{"compound": "S1 Zr1", "space_group": "#129", "system": "Mg replacing Zr, 5% Mg substitution", "method": "DFT (LDA)", "density of states within about 0.4 eV of the Fermi level [states/eV per atom]": 0.574}
{"compound": "Ag5 Cu3", "space_group": "#8", "system": "neutral Cu vacancy (next to 8 Ag and 4 Cu), in the copper-rich limit, using a cell of 32 atoms", "method": "DFT-PBEsol", "formation energy [eV]": 0.88}
{"compound": "In4 N3 P1", "space_group": "#156", "system": "neutral In vacancy (site 2 of 4), 32-atom host supercell", "method": "DFT-r2SCAN", "density of states within about 0.4 eV of the Fermi level [states/eV per atom]": 0.240}
{"compound": "Hf2ZrS4Se2", "space_group": "Cm", "system": "sheet, 1 layer", "method": "DFT (LDA)", "remark": "doubtful", "mean electron effective mass [m_e]": 0.38}
{"compound": "Br1 Cs2 I5 K4", "space_group": "#38", "method": "PET-OMat-S (machine-learned potential)", "highest zone-centre vibration of the computed cell [cm⁻¹]": 106.2, "energy of mixing from CsK2Br3 and CsK2I3 in the I4/mmm structure [meV/atom]": 7.954}
{"compound": "Al6 Au2 Pd1", "space_group": "#71", "method": "optB86b-vdW", "remark": "doubtful: it includes the strain energy of another functional's geometry", "formation energy [eV/atom]": -0.50}
{"compound": "Ag2 Se2 Sn1 Te1", "space_group": "#8", "system": "Bi replacing Te, substitution level 1/6", "method": "DFT-r2SCAN", "lattice constant a [Å]": 7.599, "lattice constant b [Å]": 12.86, "lattice constant c [Å]": 7.309, "mean distance from the doped site to its 4 nearest neighbours [Å]": 2.877, "change in volume per atom [%]": -0.055}
{"compound": "Ge1 Ti3", "space_group": "#139", "system": "Ga replacing Ge, substitution level 1/9", "method": "DFT-PBEsol", "density of states within about 0.4 eV of the Fermi level [states/eV per atom]": 1.114}
{"compound": "S3 Sb6 Se2 Te4", "space_group": "#8", "system": "sheet, layer count 2", "method": "r2SCAN+rVV10", "calculated band gap [eV]": 0.61}
{"compound": "Pd4NiIn5", "space_group": "P4/mmm", "system": "(110) surface, 6.8 Å film", "method": "r2SCAN+rVV10", "surface energy [J/m2]": 1.18}
{"compound": "Cu1 Pd3 Zn1", "space_group": "#63", "method": "DFT-r2SCAN", "remark": "doubtful", "density of states within about 0.2 eV of the Fermi level [states/eV per atom]": 0.379}
{"compound": "Ruddlesden–Popper Sr3Ti2O7", "space_group": "#139", "system": "P replacing Ti, substitution level 1/8", "method": "mBEEF", "remark": "doubtful", "net spin moment of the cell [μB]": 0.333, "largest spin moment on one atom [μB]": 0.193}